DFT results

| crystal | symmetry | method | remark | E_f [eV per atom] |
|---|---|---|---|---|
| BaAg₂AlSe₄ | I4̄2m | HSE06 hybrid DFT | - | -0.97 |
| PbS₂O₈ | C2/m | rev-vdW-DF2 | - | -1.16 |
| SnIn₂Se₂Te₂ | I4̄m2 | OFR2 | doubtful: it includes the strain energy of another functional's geometry | -0.31 |
| Ce₂Pt₄ZnAl₃ | P4̄m2 | DFT-LDA | doubtful: it includes the strain energy of another functional's geometry | -0.93 |